Computed values

Within harmonic transition-state theory on r2SCAN+rVV10//rev-vdW-DF2, adsorbed OH splitting into H* and O* on the Al/Rh-terminated RhAl (110) facet precovered with 8.9 O per nm² (periodic surface cell of 1.01 square nanometres) (remark: the same calculation in rev-vdW-DF2 missed its lab check on clean surfaces' barriers; the surface itself rearranges; the layer rearranges into a higher form than its reference, and a lower one may exist; the barrier may be too high, as the path starts above the reactants' lowest state; may include a further rebuilding of the surface) is found to have a log10 of the reverse rate coefficient in s⁻¹ per surface site at 300 °C, for unit coverages of the reacting species of 2.6.
Substitutional palladium in C [Fd-3m] (M_tot = 2 μ_B at q = 0, M_tot = 3 μ_B at q = -1) was studied in DD-r2SCAN (remark: the spin is unsure), where its mass-weighted atomic displacement between the relaxed 0 and -1 charge states equals 1.05 amu^½ Å and its largest atom displacement on changing charge state, 0/-1 equals 0.11 angstrom.
The (7 -1 1) surface plane of Pt [Fm-3m] (stepped surface with (100) terraces, unreconstructed) was studied in r2SCAN+rVV10 on rescaled PBEsol geometries (remark: not checked against measurements), where its surface formation energy equals 2.38 J/m^2.
Within rev-vdW-DF2//r2SCAN+rVV10, the etch step *Ir + *OH + HF(g) → *Ir-F + H2O(g) (HF turning OH into H2O; once the site has reacted with 1 HF) on clean IrO2(110) (in-plane supercell area: 1.20 nm2) (remark: not checked against measurements; its electronic state is in doubt; the saddle covers only part of the step) is found to have an energy barrier from the adsorbed state of 0.14 eV and a saddle-point energy relative to the separated reactants of -0.84 eV.
Within harmonic transition-state theory on rev-vdW-DF2, the reaction Ir(MeCp)(chd)* → Ir(cyclo[CH2CHCHCHCHCH])(MeCp)* + H* on Ir(211) precovered with 1.6 (MeCp) per nm² (1.82 nm² cell, chd: 1,3-cyclohexadiene) (remark: this method missed its lab check on clean surfaces' barriers; may be too fast, as any rise to the separated fragments isn't counted) is found to have a base-10 logarithm of the reaction probability per incident gas molecule at 300 °C, if not blocked by the layer of 0.0.
Germanium on the zinc site in ZnTe [F-43m] (1e20 neutral defects per cm³ at 300 K, in the relaxation time approximation) was studied in PBEsol (partly with r2SCAN force constants) + T-matrix and Boltzmann transport (remark: the same calculation in r2SCAN missed its lab check; from a small supercell, whose images affect the defect strongly), where its phonon frequency at 50% cumulative lattice thermal conductivity equals 1.4 THz and its Λ_ph at 50% cumulative κ_ph equals 54 nm.
An ordered monolayer of the amine C4H11N (R-NH2 → RNH2*, R = butyl) on clean RuO2(110) surface was studied in rev-vdW-DF2 (remark: not checked against measurements; r2SCAN+rVV10's magnetism here may be an artefact; a small difference, which magnifies errors; at one density or more, without spin, though the layer may be magnetic), where its grafting energy per additional molecule between grafting densities of 2.55 and 3.40 nm⁻² (negative = favourable) equals -1.4 eV and its grafting energy per additional molecule between grafting densities of 3.40 and 5.10 nm⁻² (negative = favourable) equals -0.7 eV.
Within ωB97X-D3(BJ), the gas-phase ligand exchange Ni(tmeda)Cl2 + Al(C2H5)3 → Ni(tmeda)(C2H5)Cl + Al(C2H5)2Cl (tmeda: tetramethylethylenediamine) is found to have a length of the newly formed Al–Cl bond in the second product of 2.11 angstrom, a Mayer bond order of the new Al-Cl bond in the second product of 1.14 and a Hirshfeld partial charge q(Al) in the second product of 0.56 e.